Computed values

r2SCAN on r2SCAN+rVV10 geometries gives a Br atom (bonded to Si of the surface; one of 2 alike) of reacted Br2 (split into 2 × Br (on Si)) on hydrogen-passivated Si(100)-2×1 surface with a single H on every dimer atom (coverage 0.85 per nm²) (remark: other products may be lower) a Bader charge of Br (ground state) of -0.68 e, a Bader charge of Br (with the core hole, counting its charge) of 0.03 e and an adsorbate's gain of Bader electrons with the core hole (which overstates the charge transfer) of 0.26.